First-principles data

Compound & Space group & Case & experimental value & Theory & Remark & Result \\
\hline
(10$\bar{1}$7)-oriented Al1 B4 N2 Ti3 surface & P6$_{3}$/mmc & - & - & DFT (r2SCAN) & - & E$_{surf}$ 2.79 J m-2 \\
Ge1 Sc8 Te12 & P$\bar{3}$m1 & - & - & r²SCAN+rVV10 & - & magnetic moment 0.00 μB/atom \\
As16 Ba7 Cu1 Fe8 O44 & Pm & - & - & r²SCAN+U & the magnetic order is undecided & largest local moment 3.73 Bohr magnetons; magnetization 0.01 T; magnetic energy difference ΔE = E$_{other}$ − E$_{FM}$ (lowest-energy other order) -157 meV per magnetic atom \\
Ge1 P2 Zn1 & P$\bar{4}$m2 & - & - & DFT (r2SCAN) & - & G 55 GPa; elastic modulus (E) 136 GPa \\
Ga1 Na3 O5 Si1 & Pna2$_{1}$ & gap: HSE06, wavelength: 589, thickness: 500 & - & DFT (r2SCAN) & - & calculated Kane energy at the minimum direct band gap 0.02 eV \\
Co6 Sc12 Sn1 & Im$\bar{3}$ & - & - & DFT (r2SCAN) & - & largest local moment 0.70 Bohr magnetons; magnetization 0.01 T; absolute value of the spin polarization at E$_{F}$ 15 %; magnetic energy difference ΔE = E$_{other}$ − E$_{FM}$ (lowest-energy other order) 6 meV per magnetic atom \\
(11$\bar{2}$3)-oriented Au2 Mn2 O1 S3 surface & P3m1 & - & - & DFT (r2SCAN) & - & E$_{surf}$ 0.63 J m-2 \\
chalcopyrite ZnSiP$_{2}$ & - & - & band gap 2.2 eV (approximate value) & hybrid DFT (HSE06) & - & calculated bandgap energy 1.96 eV \\
Al3SbTe3 & Cm & - & - & the study of doping limits (r²SCAN+rVV10, against HSE06's band edges) & - & p-type dopability limit above the valence band edge 0.67 eV; n-type doping limit below the CBM 0.14 eV; minimum of the electron and hole doping limits 0.14 eV \\
In2 Mg1 Te12 Zn9 & R3m & - & - & DFT (r2SCAN) & - & ΔH$_{f}$ -0.56 eV atom⁻¹ \\
(131)-oriented Al1 Hf3 Mo1 N6 Sc1 surface & C2 & - & - & DFT (r2SCAN) & - & E$_{surf}$ 1.57 J m-2 \\
C54 TiSi$_{2}$ & Fddd & - & - & DFT (r2SCAN) & - & magnetic moment 0.00 μB/atom \\
RaAc11Sb4Te8 & Pmmm & - & - & r²SCAN+rVV10 & - & mean atomic volume 38.4 Å^3/atom \\
As23 Mo1 Se24 Te12 & P1 & - & - & r²SCAN+rVV10 & - & calculated bandgap energy 0.39 eV \\
O5 Ra2 Te1 & Pnma & - & - & DFT-PBEsol & - & G 45 GPa; elastic modulus (E) 113 GPa \\
Ag1 Cl1 Ir2 P2 & P4/nmm & - & - & DFT (r2SCAN) & - & mass per unit volume 8.18 g/cm³; cohesive energy 4.74 eV atom⁻¹; D(E$_{F}$) 0.29 per eV per atom \\